DFT results

HfZrRuNi (No. 99) was studied in SevenNet-l3i5 (machine-learned potential), where its bulk modulus B equals 171 GPa.

In2Zr2Se3S3 (Pm) (+2% biaxial strain in the (001) plane) was studied in PET-OMat-S (machine-learned potential), where its volume per atom equals 27.0 Å^3/atom.

CaMgPd2Si2 (P-3m1) was studied in vdW-DF-C09, where its DOS within ~0.2 eV of EF equals 0.411 states/eV per atom.

CaVO2 (No. 12) was studied in PBEsol+SOC, where its net magnetic moment μ equals 0.00 Bohr magnetons per atom.